Q: What does DFT-PBEsol give for cubic ZrAuIn (space group F-43m, cubic)?
A: The shear modulus (Hill average) is 54.73 GPa, the Young's modulus (Hill average) is 142.6 GPa, the elastic constant C11 is 180.0 GPa, the elastic constant C12 is 91.19 GPa and the elastic constant C44 is 62.92 GPa.

Task: estimate the hybrid DFT (HSE06) result for tetragonal RhAg3Zn4 (space group P4/mmm, tetragonal).
Answer: density of states within about 0.2 eV of the Fermi level 0.215 states/eV per atom

Task: estimate the DFT (LDA) result for CaAuZn2 (space group R3m).
Answer: volume 19 Å³/atom

Q: What does BEEF-vdW give for tetragonal Nb2CoIr (space group P4/mmm, tetragonal)?
A: The volume is 15 Å³/atom.

Task: estimate the DFT-PBEsol result for Sc2Zr2Ag (space group I4/mmm).
Answer: formation energy -0.1 eV/atom

Q: What does SCAN+rVV10 give for orthorhombic SbAsS2F2 (space group Pmn21, orthorhombic)?
A: The formation energy is -1.1 eV/atom.

Task: estimate the r2SCAN+D3(BJ) result for Ga6Se5S (space group Cm).
Answer: volume 24 Å³/atom

Task: estimate the DFT-PBEsol result for monoclinic La2LuY3Bi6 (space group C2/m, monoclinic).
Answer: formation energy -1.0 eV/atom

Task: estimate the optB88-vdW result for Au2Cu2In (space group C2/m).
Answer: density of states within about 0.2 eV of the Fermi level 0.292 states/eV per atom

Task: estimate the DFT-PBEsol result for orthorhombic Ba2CuS3 (space group Immm, orthorhombic) (remark: without LO-TO splitting).
Answer: highest zone-center phonon frequency 312 cm-1

Q: What does hybrid DFT (HSE06) give for monoclinic MoAlOCl4 (space group C2, monoclinic) (on the lattice of MoTlOCl4)?
A: The net magnetic moment is 0.4 μB/atom.

Q: What does HSE06+BSE give for hexagonal SrSiTeO6 (space group P-6c2, hexagonal)?
A: The binding energy of the lowest direct exciton is 1.201 eV and the refractive index at 589 nm with excitons is 1.874.

Q: What does PBEsol+SOC give for ZrVBr6 (space group P-31m) (at 3 GPa)?
A: The calculated band gap is 0.2 eV.

Task: estimate the r2SCAN+rVV10 result for Pb5S4Te (space group R-3m).
Answer: volume 28 Å³/atom

Task: estimate the hybrid DFT (HSE06) result for cubic LiVCoAl (space group F-43m, cubic).
Answer: lowest optical phonon at the zone centre (negative if imaginary) 230.1 cm⁻¹

Q: What does PET-OMAD-S (machine-learned potential) give for monoclinic LaYSc2Au4Al4 (space group C2/m, monoclinic) (on the lattice of LaYSc2Au4Ga4)?
A: The lowest optical phonon at the zone centre (negative if imaginary) is 45.95 cm⁻¹.

Experimentally, unstrained BiFeO3 (R3c) has a density of 8.4 g/cm³. Experimentally, unstrained BiFeO3 (rhombohedrally distorted perovskite R3c) has a = 5.58, c = 13.9 Å.
Q: What does hybrid DFT (HSE06) give for rhombohedral BiFeO3 (-1% biaxial strain in the (10-10) plane)?
A: The lattice constant c is 13.84 Å, the density is 8.362 g/cm³, the mean distance to the nearest neighbour is 1.996 Å, the shortest distance from O to its first shell of neighbours is 1.939 Å, the longest distance from O to its first shell of neighbours is 2.605 Å and the strain normal to the (10-10) plane is 0.980 %.

Q: What does DFT-PBEsol give for tetragonal ordered Hf1.5Ti0.5Rh (space group P4/mmm, tetragonal)?
A: The lowest optical phonon at the zone centre (negative if imaginary) is 66.54 cm⁻¹.

Task: estimate the HSE06+D3 result for PbBrI (space group R-3m) (at 1 GPa).
Answer: lowest optical phonon at the zone centre (negative if imaginary) 17.98 cm⁻¹

Q: What does mBJ give for monoclinic ordered Mg0.75Hg0.25O (space group C2/m, monoclinic)?
A: The hole mass (harmonic mean over directions) is 1.374 m_e.

Q: What does DFT-PBEsol give for hexagonal Al3NP2 (space group P63mc, hexagonal) (at 5 GPa)?
A: The lowest optical phonon at the zone centre (negative if imaginary) is 49.48 cm⁻¹.

Task: estimate the DFT (r2SCAN) result for tetragonal ZrTa2Ru (space group P4mm, tetragonal).
Answer: volume 18 Å³/atom

Q: What does MACE-MPA-0 (machine-learned potential) give for monoclinic MgZnCd5O7 (space group Cm, monoclinic)?
A: The shear modulus (Hill average) is 23.92 GPa, the Young's modulus (Hill average) is 66.42 GPa, the highest zone-centre vibration of the computed cell is 507.4 cm⁻¹, the energy of mixing from MgZn6O7 and MgCd6O7 in the Imm2 structure is 2.818 meV/atom, the Poisson's ratio (Hill average) is 0.388 and the longitudinal speed of sound in a polycrystal is 4.734 km/s.

Task: estimate the hybrid DFT (HSE06) result for InAl3Sb4 (space group P3m1).
Answer: calculated smallest direct gap 1.207 eV